{"compound": "TiNi5", "space_group": "Cmmm", "system": "-1% [001] uniaxial strain", "method": "SOGGA", "density of states within about 0.2 eV of the Fermi level [states/eV per atom]": 1.039, "energy relative to the unstrained cell [meV/atom]": 0.593, "uniaxial stress, positive in tension [GPa]": -1.613}
{"compound": "Cu4AgIn", "space_group": "C2/m", "system": "lattice fixed to that of Au4AgIn", "method": "OFR2", "density of states within about 0.2 eV of the Fermi level [states/eV per atom]": 0.353}
{"compound": "tetragonal YC2", "system": "+2% biaxial strain in (001), no Poisson relaxation", "method": "rSCAN", "density of states within about 0.2 eV of the Fermi level [states/eV per atom]": 0.250, "mean Fermi velocity [10⁵ m/s]": 9.469, "energy relative to the unstrained cell [meV/atom]": 8.475, "mean in-plane stress, positive in tension [GPa]": 4.796}
{"compound": "FeCo4Pd", "space_group": "P3m1", "system": "lattice fixed to that of FeCo4Ni", "method": "GGA-PBEsol", "density of states within about 0.2 eV of the Fermi level [states/eV per atom]": 1.172, "spin polarisation near the Fermi level [%]": 4.96, "largest spin moment on one atom [μB]": 1.715}